Relaxed structures from a DFT study of Ti substituting for Ni at the Σ7 (321)[-111] symmetric tilt grain boundary in CsCl-type NiAl

They can include metastable forms and reference structures, such as a clean host or a free molecule. Learned potentials proposed many of the starting structures, and made any amorphous part.

A slab (Al102Ni101Ti, net moment 1.6 μB), relaxed in r2SCAN with the first 30 atoms held:
204
Lattice="8.267 -6.1864 0 6.6136 6.1864 0 0 0 38.38" pbc="T T F"
Al 2.469 1.008 17.353
Al 7.429 1.008 17.353
Al 12.389 1.008 17.353
Ni 3.372 -1.266 17.664
Ni 8.333 -1.266 17.664
Ni 13.293 -1.266 17.664
Al 5.861 -1.213 17.665
Al 10.822 -1.213 17.665
Al 7.515 4.973 17.665
Ni 8.164 -5.253 17.869
Ni 4.858 0.933 17.869
Ni 9.818 0.933 17.869
Al 9.157 -3.253 18.703
Ni 6.627 -3.219 18.742
Al 5.85 2.933 18.703
Al 10.81 2.933 18.703
Ni 3.32 2.967 18.742
Ni 8.281 2.967 18.742
Ni 4.914 -1.077 19.807
Ni 9.875 -1.077 19.807
Al 2.439 -1.022 19.806
Al 7.399 -1.022 19.806
Al 12.36 -1.022 19.806
Ni 6.568 5.109 19.807
Al 7.417 -4.951 20.29
Al 4.11 1.235 20.29
Al 9.071 1.235 20.29
Ni 1.628 1.28 20.394
Ni 6.588 1.28 20.394
Ni 11.548 1.28 20.394
Al 2.546 0.943 6.488
Al 7.506 0.943 6.488
Al 12.466 0.943 6.488
Ni 8.287 -5.304 6.647
Ni 4.981 0.883 6.647
Ni 9.941 0.883 6.647
Al 5.888 -1.257 7.114
Al 10.848 -1.258 7.114
Al 7.542 4.929 7.114
Ni 3.403 -1.179 7.312
Ni 8.363 -1.179 7.312
Ni 13.323 -1.179 7.312
Al 9.189 -3.422 7.821
Al 5.882 2.764 7.821
Al 10.842 2.764 7.821
Ni 6.74 -3.413 7.937
Ni 3.433 2.773 7.938
Ni 8.393 2.773 7.937
Al 4.208 0.54 8.791
Al 9.169 0.54 8.791
Al 14.129 0.54 8.791
Ni 1.72 0.553 8.776
Ni 6.68 0.553 8.776
Ni 11.64 0.553 8.776
Al 2.571 -1.677 9.488
Ni 5.059 -1.708 9.463
Al 7.531 -1.677 9.488
Ni 10.019 -1.708 9.463
Al 12.491 -1.677 9.488
Ni 6.713 4.478 9.464
Al 5.896 -3.88 10.235
Al 2.589 2.306 10.235
Al 7.549 2.306 10.235
Ni 8.39 -3.879 10.258
Ni 5.084 2.307 10.258
Ni 10.044 2.307 10.258
Al 0.907 0.08 11.031
Ni 3.385 0.081 11.032
Al 5.867 0.08 11.031
Ni 8.345 0.081 11.032
Al 10.827 0.08 11.031
Ni 13.305 0.081 11.032
Al 4.228 -2.114 11.799
Ni 6.705 -2.129 11.773
Al 9.188 -2.114 11.799
Ni 11.665 -2.129 11.773
Al 5.882 4.072 11.799
Ni 8.358 4.057 11.773
Ni 9.999 -4.316 12.544
Ni 6.692 1.87 12.544
Ni 11.652 1.87 12.544
Al 7.527 -4.33 12.554
Al 4.22 1.856 12.554
Al 9.18 1.856 12.554
Al 2.592 -0.36 13.29
Al 7.552 -0.36 13.29
Al 12.512 -0.36 13.29
Ni 5.08 -0.336 13.335
Ni 10.04 -0.337 13.335
Ni 6.733 5.85 13.335
Al 5.885 -2.558 14.078
Ni 8.365 -2.602 14.127
Al 10.845 -2.558 14.078
Ni 5.058 3.585 14.128
Al 7.538 3.629 14.078
Ni 10.018 3.585 14.127
Ni 6.634 -4.76 14.835
Ni 3.327 1.426 14.835
Ni 8.287 1.426 14.834
Al 9.156 -4.796 14.897
Al 5.85 1.391 14.897
Al 10.81 1.391 14.897
Ni 1.854 -0.791 15.54
Ni 6.814 -0.791 15.54
Ni 11.774 -0.791 15.54
Al 4.277 -0.73 15.575
Al 9.237 -0.729 15.575
Al 5.93 5.457 15.575
Ni 5.026 -3.039 16.346
Ni 9.987 -3.038 16.346
Ni 6.68 3.148 16.346
Al 7.508 -3.149 16.428
Al 4.201 3.037 16.428
Al 9.162 3.037 16.428
Al 4.008 -2.751 21.326
Ni 6.445 -2.782 21.263
Al 8.968 -2.752 21.329
Ni 11.405 -2.782 21.261
Al 5.66 3.437 21.325
Ni 8.098 3.407 21.256
Al 0.785 -0.5 21.993
Ni 3.281 -0.476 21.966
Al 5.745 -0.503 21.99
Ni 8.24 -0.481 21.965
Al 10.706 -0.505 21.994
Ni 13.204 -0.478 21.969
Ni 8.155 -4.516 22.734
Ni 4.847 1.67 22.722
Al 7.34 1.668 22.744
Ni 9.805 1.671 22.724
Al 2.382 1.669 22.756
Al 12.303 1.666 22.757
Ni 4.889 -2.284 23.542
Al 7.353 -2.291 23.518
Al 12.313 -2.29 23.517
Ni 6.542 3.901 23.537
Al 9.006 3.9 23.509
Ni 9.849 -2.295 23.55
Ni 1.592 -0.084 24.288
Al 4.062 -0.076 24.293
Ni 6.55 -0.086 24.277
Al 9.02 -0.086 24.286
Ni 11.509 -0.093 24.29
Al 13.982 -0.08 24.304
Al 5.692 2.119 25.031
Ni 8.175 2.12 25.037
Al 10.655 2.115 25.03
Ni 6.526 -4.063 25.065
Al 9.002 -4.073 25.051
Ni 3.217 2.122 25.063
Ni 8.192 -1.854 25.817
Al 10.671 -1.855 25.838
Ni 3.235 -1.847 25.8
Al 5.714 -1.843 25.826
Ni 4.881 4.328 25.819
Al 7.362 4.343 25.817
Ni 8.186 -5.827 26.632
Ni 9.819 0.349 26.589
Al 2.401 0.364 26.602
Ni 4.87 0.37 26.604
Al 7.352 0.358 26.578
Al 12.316 0.35 26.586
Ni 4.851 -3.617 27.31
Ni 6.505 2.573 27.311
Al 8.993 2.565 27.309
Al 7.345 -3.625 27.361
Ni 9.811 -3.623 27.35
Al 4.032 2.562 27.358
Al 4.067 -1.398 28.122
Ni 6.559 -1.403 28.127
Al 9.016 -1.413 28.142
Ni 11.505 -1.418 28.149
Al 5.713 4.785 28.145
Ni 8.199 4.78 28.095
Al 10.658 0.796 28.84
Al 9.012 -5.379 28.944
Al 5.706 0.811 28.878
Ni 8.193 0.79 28.876
Ni 13.138 0.76 28.889
Ni 3.232 0.789 28.96
Al 5.677 -3.177 29.574
Al 10.622 -3.189 29.631
Ni 4.85 3.045 29.623
Al 7.333 3.035 29.563
Ni 9.806 2.994 29.557
Ni 8.163 -3.164 29.656
Al 2.446 -1.032 30.429
Ni 4.931 -0.951 30.43
Ni 9.873 -0.91 30.422
Al 7.346 -0.913 30.514
Ni 6.556 5.268 30.498
Al 12.296 -0.97 30.551
Ni 6.584 1.345 31.038
Ni 11.416 1.275 31.018
Al 7.18 -4.961 31.245
Al 4.201 1.213 31.272
Al 9 1.226 31.262
Ti 1.531 1.163 31.62
Ni 6.438 -2.789 31.733
Ni 8.115 3.395 31.721
Ni 11.373 -2.89 31.793
Al 4.015 -2.779 31.872
Al 5.686 3.435 31.922
Al 8.926 -2.536 31.962

A slab (Al102Ni101Ti, net moment 2.2 μB), relaxed in r2SCAN with the first 30 atoms held:
204
Lattice="8.267 -6.1864 0 6.6136 6.1864 0 0 0 38.38" pbc="T T F"
Al 2.469 1.008 17.353
Al 7.429 1.008 17.353
Al 12.389 1.008 17.353
Ni 3.372 -1.266 17.664
Ni 8.333 -1.266 17.664
Ni 13.293 -1.266 17.664
Al 5.861 -1.213 17.665
Al 10.822 -1.213 17.665
Al 7.515 4.973 17.665
Ni 8.164 -5.253 17.869
Ni 4.858 0.933 17.869
Ni 9.818 0.933 17.869
Al 9.157 -3.253 18.703
Ni 6.627 -3.219 18.742
Al 5.85 2.933 18.703
Al 10.81 2.933 18.703
Ni 3.32 2.967 18.742
Ni 8.281 2.967 18.742
Ni 4.914 -1.077 19.807
Ni 9.875 -1.077 19.807
Al 2.439 -1.022 19.806
Al 7.399 -1.022 19.806
Al 12.36 -1.022 19.806
Ni 6.568 5.109 19.807
Al 7.417 -4.951 20.29
Al 4.11 1.235 20.29
Al 9.071 1.235 20.29
Ni 1.628 1.28 20.394
Ni 6.588 1.28 20.394
Ni 11.548 1.28 20.394
Ti 4.915 1.039 6.123
Al 2.316 0.944 6.44
Al 7.614 0.962 6.431
Al 12.441 0.931 6.488
Ni 8.2 -5.312 6.682
Ni 9.994 0.871 6.661
Al 5.911 -1.281 7.139
Al 10.842 -1.284 7.113
Al 7.517 4.922 7.133
Ni 3.412 -1.138 7.242
Ni 8.374 -1.175 7.312
Ni 13.306 -1.206 7.315
Al 9.16 -3.424 7.848
Al 10.84 2.777 7.82
Ni 3.435 2.75 7.876
Al 5.918 2.778 7.917
Ni 8.408 2.773 7.949
Ni 6.72 -3.438 7.969
Al 4.226 0.55 8.71
Ni 6.687 0.557 8.73
Ni 1.72 0.55 8.782
Al 9.175 0.539 8.791
Ni 11.648 0.537 8.789
Al 14.123 0.519 8.824
Al 2.584 -1.673 9.463
Ni 5.058 -1.712 9.464
Al 7.53 -1.679 9.488
Ni 10.022 -1.709 9.47
Al 12.489 -1.696 9.492
Ni 6.726 4.48 9.497
Al 5.892 -3.885 10.248
Al 2.592 2.303 10.22
Al 7.552 2.296 10.244
Ni 8.389 -3.878 10.274
Ni 5.08 2.293 10.275
Ni 10.046 2.308 10.261
Al 0.916 0.081 11.04
Ni 3.405 0.084 10.992
Al 5.876 0.076 11.011
Ni 8.348 0.075 11.022
Al 10.829 0.076 11.037
Ni 13.301 0.07 11.048
Al 4.23 -2.114 11.794
Ni 6.708 -2.134 11.78
Al 9.19 -2.115 11.803
Ni 11.667 -2.139 11.776
Al 5.884 4.064 11.808
Ni 8.363 4.057 11.769
Ni 9.999 -4.314 12.542
Ni 11.651 1.869 12.549
Al 7.527 -4.333 12.561
Al 4.218 1.848 12.555
Ni 6.691 1.861 12.552
Al 9.179 1.853 12.554
Al 2.597 -0.358 13.276
Al 7.555 -0.362 13.288
Al 12.51 -0.365 13.297
Ni 5.085 -0.341 13.326
Ni 10.039 -0.337 13.337
Ni 6.734 5.848 13.338
Al 5.884 -2.56 14.079
Ni 8.364 -2.602 14.132
Al 10.844 -2.56 14.08
Ni 5.056 3.579 14.129
Al 7.539 3.626 14.076
Ni 10.016 3.585 14.119
Ni 6.633 -4.762 14.838
Ni 3.326 1.423 14.834
Ni 8.285 1.424 14.838
Al 9.157 -4.797 14.897
Al 5.848 1.386 14.9
Al 10.808 1.39 14.898
Ni 1.856 -0.792 15.535
Ni 6.815 -0.794 15.54
Ni 11.776 -0.793 15.543
Al 4.277 -0.733 15.57
Al 9.237 -0.731 15.575
Al 5.931 5.455 15.576
Ni 5.026 -3.038 16.346
Ni 9.985 -3.039 16.347
Ni 6.679 3.147 16.346
Al 7.508 -3.15 16.43
Al 4.201 3.036 16.428
Al 9.161 3.039 16.427
Al 4.008 -2.751 21.327
Ni 6.446 -2.78 21.26
Al 8.968 -2.75 21.327
Ni 11.406 -2.78 21.26
Al 5.662 3.436 21.327
Ni 8.099 3.406 21.26
Al 0.785 -0.502 21.992
Ni 3.281 -0.479 21.967
Al 5.745 -0.502 21.992
Ni 8.241 -0.479 21.967
Al 10.705 -0.502 21.992
Ni 13.201 -0.479 21.967
Ni 8.153 -4.515 22.727
Ni 4.846 1.671 22.727
Ni 9.806 1.671 22.727
Al 2.381 1.669 22.752
Al 7.342 1.669 22.752
Al 12.302 1.669 22.752
Ni 4.891 -2.286 23.543
Al 7.354 -2.288 23.515
Ni 9.851 -2.286 23.544
Al 12.314 -2.288 23.516
Ni 6.544 3.9 23.544
Al 9.007 3.899 23.516
Ni 1.59 -0.088 24.286
Al 4.061 -0.08 24.293
Ni 6.55 -0.087 24.286
Al 9.021 -0.08 24.293
Ni 11.51 -0.087 24.286
Al 13.981 -0.08 24.293
Al 9 -4.068 25.035
Al 5.693 2.118 25.035
Al 10.653 2.119 25.035
Ni 6.523 -4.063 25.051
Ni 3.216 2.123 25.052
Ni 8.176 2.123 25.052
Ni 3.231 -1.849 25.814
Al 5.712 -1.846 25.832
Ni 8.191 -1.849 25.814
Al 10.672 -1.846 25.832
Ni 4.884 4.337 25.814
Al 7.365 4.34 25.832
Ni 8.176 -5.825 26.602
Al 2.396 0.36 26.588
Ni 4.869 0.362 26.602
Al 7.356 0.36 26.588
Ni 9.829 0.362 26.602
Al 12.316 0.36 26.588
Ni 4.845 -3.621 27.323
Al 7.336 -3.621 27.339
Ni 9.806 -3.622 27.323
Al 4.029 2.565 27.339
Ni 6.499 2.565 27.324
Al 8.99 2.566 27.339
Al 4.061 -1.401 28.136
Ni 6.554 -1.397 28.135
Al 9.021 -1.401 28.136
Ni 11.514 -1.397 28.135
Al 5.714 4.785 28.136
Ni 8.207 4.789 28.135
Al 9.004 -5.382 28.884
Ni 3.228 0.773 28.905
Al 5.697 0.805 28.884
Ni 8.189 0.773 28.905
Al 10.657 0.805 28.884
Ni 13.149 0.773 28.905
Al 5.677 -3.171 29.576
Ni 8.15 -3.156 29.598
Al 10.637 -3.171 29.576
Ni 4.843 3.03 29.598
Al 7.33 3.016 29.576
Ni 9.804 3.03 29.598
Ni 4.91 -0.939 30.438
Ni 9.87 -0.939 30.438
Ni 6.563 5.247 30.438
Al 2.399 -0.943 30.556
Al 7.359 -0.943 30.556
Al 12.319 -0.943 30.556
Ni 1.572 1.298 31.058
Ni 6.533 1.298 31.058
Ni 11.493 1.298 31.058
Al 7.365 -4.97 31.259
Al 4.058 1.216 31.259
Al 9.018 1.216 31.259
Ni 6.455 -2.83 31.721
Ni 11.416 -2.83 31.722
Ni 8.109 3.356 31.722
Al 4.021 -2.767 31.887
Al 8.981 -2.767 31.887
Al 5.675 3.419 31.887
